Calculated properties

- gas-phase dissociative ionization e⁻ + ZnMe(nBu) → Zn(nBu) + CH3⁺ + 2 e⁻: PBE0-D3(BJ)//ωB97X-D3(BJ) (remark: not checked against measurements) 0 K thermochemical threshold energy 13.00 eV
- aqueous cleavage of the Si-Cl bond of Si(OSiH3)(OH)2-Cl (a cluster model of SiO2 with leftover Cl) by F⁻, 3 further explicit waters, etchant at 1 mol/L, associative path: DLPNO-CCSD(T)/CBS//B3LYP-D4 plus ωB97M-V/SMD solvation (remark: this method missed its lab check) activation free energy at 25 °C (largest rise from the reactants or any earlier minimum) 31.1 kJ mol⁻¹, log10 of the Eyring rate constant per bond (s⁻¹) at 25 °C and 1 M etchant 7.3